{"compound": "Mo2IrCo", "space_group": "P3m1, no. 156", "method": "MACE-MPA-0 (machine-learned potential)", "remark": "without LO-TO splitting", "top zone-centre optical mode [cm-1]": 192}